Compound & Symmetry & Theory & Result \\
\hline
Hf2MnPt & P4/mmm & r2SCAN & plasma frequency 4.46 eV; rms Fermi velocity 5.49 ×10⁵ m/s; resistivity times mean free path 14.7 ×10⁻¹⁶ Ω m²; lowest plasma frequency 3.60 eV; highest plasma frequency 4.83 eV; resistivity times mean free path along best axis 13.4 ×10⁻¹⁶ Ω m² \\
monoclinic NaNb₂O₄(AsO₄) & P2₁/c & r2SCAN shifted to the HSE06 gap & refractive index at long wavelengths 1.98; electronic permittivity 3.93; refractive index at 589 nm 2.03; birefringence at long wavelengths 0.060; birefringence at 589 nm 0.068; Abbe number 28 \\
C8H8Cl4N4Pt & Cmce & r2SCAN+rVV10 & computed least direct gap with spin-orbit coupling 2.36 eV \\
cubic Zn₂Pt₂O₇ & Fd3̄m & r2SCAN & plasma frequency 1.94 eV; rms Fermi velocity 1.63 ×10⁵ m/s; resistivity times mean free path 22.7 ×10⁻¹⁶ Ω m²; spin polarisation of current -61 % \\